Calculated properties

We ran r2SCAN+rVV10 on RbHgPuTe₃ (P2₁/m) and found that its Hg NQCC (absolute value) is 108 MHz and its highest zero-field quadrupole resonance frequency of the Hg nuclei is 61.5 MHz. We ran r2SCAN on BaCoIrAs₂ (I-4m2) and found that its Co NQCC (absolute value) is 3.49 MHz, its highest zero-field quadrupole resonance frequency of the Co nuclei is 0.745 MHz, its iridium electric field gradient (V_zz) is 7.93 ×10²¹ V/m², its electric field gradient asymmetry η at the iridium nucleus is 0.01, its Ir NQCC (absolute value) is 156 MHz and its highest zero-field quadrupole resonance frequency of the Ir nuclei is 78.2 MHz. When Ba2HgTe2F2 (P-4m2) is calculated with r2SCAN+rVV10, the Hg NQCC (absolute value) is 19.2 MHz and the highest zero-field quadrupole resonance frequency of the Hg nuclei is 9.61 MHz. When Mg₂Pd₂Pt₄B (I4/mmm) is calculated with r2SCAN, the Pd NQCC (absolute value) is 31.7 MHz, the highest zero-field quadrupole resonance frequency of the Pd nuclei is 9.51 MHz, the platinum electric field gradient (V_zz) is -9.75 ×10²¹ V/m² and the electric field gradient asymmetry η at the platinum nucleus is 0.13. We ran r2SCAN on InIrSe₃ (R-3) and found that its Ir NQCC (absolute value) is 67.0 MHz and its highest zero-field quadrupole resonance frequency of the Ir nuclei is 33.5 MHz. We ran r2SCAN+rVV10 on K₃HgI₃ (R-3) and found that its Hg NQCC (absolute value) is 19.7 MHz and its highest zero-field quadrupole resonance frequency of the Hg nuclei is 9.83 MHz. We ran r2SCAN on La₂IrAu (R-3m) and found that its Ir NQCC (absolute value) is 78.6 MHz, its highest zero-field quadrupole resonance frequency of the Ir nuclei is 39.3 MHz, its gold electric field gradient (V_zz) is 0.95 ×10²¹ V/m², its electric field gradient asymmetry η at the gold nucleus is 0.00, its Au NQCC (absolute value) is 12.5 MHz and its highest zero-field quadrupole resonance frequency of the Au nuclei is 6.27 MHz. When BaIrZn₂ (Cmcm) is calculated with r2SCAN, the Ir NQCC (absolute value) is 436 MHz and the highest zero-field quadrupole resonance frequency of the Ir nuclei is 219 MHz.